Calculated properties

Calculations on the Mo(CO)₆/SiH₃N(CH₃)₂ thermal ALD process for MoSi₂ on Si-terminated hexagonal MoSi₂(101̄1) (doses: 10 Pa for 2 s then 100 Pa for 10 s, with 5 s purges) with a mean-field microkinetic model on rev-vdW-DF2 (worse than guessing on published processes) (remark: this model missed its lab check; the model has no sink for the precursor's carbon, so any that stays limits growth; saturation is unsure, as dense layers rebuild the surface; no growth of MoSi2, with solid C favoured; that may be false, as this functional puts deposition too far uphill) yield a net Mo atom uptake per ALD cycle at 300 °C of 0.00 atoms/nm², a net Si atom uptake per ALD cycle at 300 °C of 0.00 atoms/nm², a net Mo atom uptake per ALD cycle at 400 °C of 0.00 atoms/nm² and a net Si atom uptake per ALD cycle at 400 °C of 0.00 atoms/nm².